EAM (force field) predicts that rhombohedral Al1 Cu7 (space group No. 166) ((11$\bar{2}$0) in-plane biaxial strain of -0.8%) has a V/N of 12.1 Å³ per atom.

DFT (PBEsol) gives monoclinic As1 Ga2 P1 (space group No. 8) ((100) in-plane biaxial strain of -1%) a harmonic mean of the directional hole effective masses of 0.161 m₀, an elastic strain energy of 2.448 meV atom⁻¹ and an average in-plane normal stress (+ tensile, − compressive) of -1.719 GPa.

WC predicts that orthorhombic Ni1 Pd1 Si2 (space group No. 26) ([001] axis strained uniaxially by +2%) has a DOS near E$_{F}$ (about ±0.2 eV) of 0.290 states/eV per atom.

MACE-MPA-0 (machine-learned potential) predicts that orthorhombic Na1 Rb1 Se1 (space group No. 63) has a minimum optical phonon frequency ω$_{min}$ at the Γ point (imaginary modes negative) of -51.26 cm⁻¹.